{"compound": "Mn2CoGe", "space_group": "P4/mmm, #123", "system": "biaxial ε_∥ = -1.5%, (001) plane", "method": "rVV10", "D(E) averaged from about 0.2 eV below to about 0.2 eV above E_F [states/eV per atom]": 0.817, "average v_F [10⁵ m/s]": 2.157, "spin polarization P close to the Fermi level [%]": -31.35, "largest on-site spin moment [μ_B]": 2.192, "magnetocrystalline anisotropy energy (positive for an easy axis) [meV per atom]": 0.075, "K_MCA (> 0 for an easy axis) [MJ/m³]": 0.994}
{"compound": "MnCr", "space_group": "P4/nmm, #129", "method": "DFT (LDA)", "remark": "doubtful: it includes the strain energy of another functional's geometry", "E_form [eV per atom]": 0.0}
{"compound": "Co3Ge2", "space_group": "R-3m, #166", "method": "DFT-PBEsol", "net magnetic moment μ [μB/atom]": 0.2}
{"compound": "MnWP2", "space_group": "P63/mmc, #194", "method": "DFT-PBEsol", "D(E) averaged from about 0.2 eV below to about 0.2 eV above E_F [states/eV per atom]": 0.501, "largest on-site spin moment [μ_B]": 1.610, "magnetocrystalline anisotropy energy (positive for an easy axis) [meV per atom]": -0.160, "K_MCA (> 0 for an easy axis) [MJ/m³]": -1.942, "orbital part of the moment on the most strongly magnetic element [μ_B]": 0.015, "Hill-averaged shear modulus G_H [GPa]": 136.8}